Within PBEsol, tetragonal Mg8Ir2MnCu (No. 89) (remark: not the ground state) is found to have a net magnetic moment μ of 0.35 μB per atom.